Simulation summary

Calculations on rhombohedral ordered Mg0.25Zn0.75Se0.75Te0.25 in R3m with PET-MAD-S 1.6 (machine-learned potential) yield an average volume per atom of 25.1 Å3/atom. Experiment gives unstrained Sc2S3 (Fddd) a band gap of 2.78 eV. With WC, we obtain for monoclinic Sc2S3 (discandium trisulfide) in C2/m (-1.5% strain applied along the [010] axis) a calculated minimum direct band gap of 1.174 eV. With r2SCAN, we obtain for cubic Al4N3P in P-43m (ε_biax = +2.25% in the (001) plane, all other strains zero) an E_strained − E_unstrained of 13.68 meV per atom and a mean biaxial stress (tension positive) of 7.553 GPa. Calculations on CoBiS in Pmn21 with PBEsol yield a near-Fermi-level density of states (DOS, window half-width ≈ 0.2 eV) of 0.468 states/eV per atom, a G_H of 63.49 GPa, an E_VRH of 161.4 GPa, a VRH Poisson's ratio of 0.271, a longitudinal wave velocity of the polycrystalline aggregate of 4.632 km/s and a transverse sound velocity v_t of the polycrystalline aggregate of 2.595 km/s. With mBJ, we obtain for rhombohedral ordered Mg0.4Cd0.4Zn0.2Te in R3m an electron effective mass m* of 0.18 m_0. Calculations on hcp elemental iron in P63/mmc with r2SCAN yield a near-Fermi-level density of states (DOS, window half-width ≈ 0.2 eV) of 1.163 states/eV per atom, a Fermi velocity averaged over the Fermi surface of 3.712 10⁵ m/s, a stiffness matrix element C12 of 195.2 GPa, a stiffness matrix element C13 of 165.4 GPa and a stiffness matrix element C44 of 181.2 GPa. Calculations on MgBe2S3 in Cc with PBEsol (remark: without LO-TO splitting) yield a highest optical phonon frequency at Γ of 564 cm⁻¹. With PBEsol, we obtain for tetragonal ordered Mg0.4Cd0.6Te in I-4m2 (+2.4% strain applied along the [100] axis) an E_strained − E_unstrained of 2.200 meV per atom and an axial stress under uniaxial loading (tensile positive) of 0.866 GPa.